Calculated properties

Al2Fe3Si (space group P-3m1), +2% equibiaxial strain in (0001), other strain components zero | DFT (PBEsol) | electronic density of states near the Fermi level (within about 0.2 eV): 0.922 states/eV per atom | near-E_F spin polarization: -42.39 % | maximum local spin moment: 0.425 μB | mean in-plane stress (negative in compression): 9.765 GPa
NiIr5 (space group Amm2), under 8 GPa | BLYP | electronic density of states near the Fermi level (within about 0.2 eV): 1.313 states/eV per atom
Pd3S (space group Cmcm), +3% uniaxial strain along [100] | hybrid DFT (HSE06) | electronic density of states near the Fermi level (within about 0.2 eV): 0.206 states/eV per atom | energy difference ΔE with respect to the unstrained lattice: 3.772 meV atom⁻¹ | uniaxial normal stress (compression negative): 2.566 GPa
Mo5Al (space group Cmmm), +1.5% equibiaxial strain in (010), other strain components zero | HSEsol | electronic density of states near the Fermi level (within about 0.2 eV): 0.660 states/eV per atom | energy difference ΔE with respect to the unstrained lattice: 11.95 meV atom⁻¹ | mean in-plane stress (negative in compression): 8.071 GPa